Compound; Symmetry; Method; Capacity for Li down to 0.05 V [mAh/g]; Change of volume with Li down to 0.05 V [%]
monoclinic Pu5Nb2O12; C2/m; r²SCAN; 402; 64